CuPt-ordered InAlP2 (R3m), neutral P vacancy (next to 1 Al and 3 In), 28-atom cell; PBE; average outward movement of the atoms coordinating the defect site -0.208 Å; maximum host-atom displacement Δr_max 0.436 Å
Zn₂MgO₃ (P3m1, #156), neutral V_O (site 2 of 6), 36-atom cell; PBEsol; average outward movement of the atoms coordinating the defect site -0.131 Å; maximum host-atom displacement Δr_max 0.189 Å
lead zirconate titanate 50/50 (P4mm, #99), neutral V_Pb (site 2 of 2), 30-atom cell; PBEsol; average outward movement of the atoms coordinating the defect site 0.090 Å; maximum host-atom displacement Δr_max 0.375 Å
ZrTaAlC (P-3m1), neutral Al vacancy, 32-atom cell; PBE; average outward movement of the atoms coordinating the defect site -0.013 Å; maximum host-atom displacement Δr_max 0.089 Å
GaSr₂SbO₆ (I4/m, #87), neutral V_Sb, 40-atom cell; r2SCAN; average outward movement of the atoms coordinating the defect site 0.072 Å; maximum host-atom displacement Δr_max 0.181 Å
TiHfSiGe (P1, #1), neutral V_Ge (next to 3 Hf, 2 Si and 4 Ti), 32-atom cell; PBEsol; average outward movement of the atoms coordinating the defect site -0.047 Å; maximum host-atom displacement Δr_max 0.226 Å
dichromium trisulfide (R-3, #148), neutral V_Cr (site 2 of 3), 30-atom cell; PBEsol; average outward movement of the atoms coordinating the defect site -0.011 Å; maximum host-atom displacement Δr_max 0.089 Å
MoWP₂Cl₂ (P3m1, #156), neutral V_Cl (next to 3 W), under +2.25% of biaxial strain in the (0001) plane, 24-atom cell; PBE+D3(BJ); average outward movement of the atoms coordinating the defect site -0.047 Å; maximum host-atom displacement Δr_max 0.104 Å
Li₇SbO₆ (R3, #146), neutral V_Li (site 3 of 3), 28-atom cell; PBEsol; average outward movement of the atoms coordinating the defect site 0.139 Å; maximum host-atom displacement Δr_max 0.344 Å
TiNbO4 (Cmmm), neutral Ti vacancy, 24-atom cell; LDA; average outward movement of the atoms coordinating the defect site 0.176 Å; maximum host-atom displacement Δr_max 0.217 Å
Ru3Ir5 (Amm2), neutral Ru-on-Ir antisite (site 3 of 3), 32-atom cell; r2SCAN; average outward movement of the atoms coordinating the defect site -0.010 Å; maximum host-atom displacement Δr_max 0.013 Å
WMoPb₂O₈ (I-4, #82), neutral V_Pb (site 1 of 2), 24-atom cell; PBEsol; average outward movement of the atoms coordinating the defect site 0.212 Å; maximum host-atom displacement Δr_max 0.587 Å
GeSi5N8 (I-4), neutral N vacancy (next to 1 Ge and 2 Si), 28-atom cell; LDA; average outward movement of the atoms coordinating the defect site -0.093 Å; maximum host-atom displacement Δr_max 0.345 Å
Ta₂ScYO₈ (P2, #3), neutral V_Ta (site 2 of 2), 24-atom cell; LDA; average outward movement of the atoms coordinating the defect site 0.322 Å; maximum host-atom displacement Δr_max 0.547 Å
Al₄CuTi (I-4m2, #119), neutral V_Cu, 24-atom cell; PBE; average outward movement of the atoms coordinating the defect site -0.015 Å; maximum host-atom displacement Δr_max 0.083 Å
wurtzite aluminium nitride, neutral V_N, 36-atom cell; r2SCAN; average outward movement of the atoms coordinating the defect site -0.034 Å; maximum host-atom displacement Δr_max 0.073 Å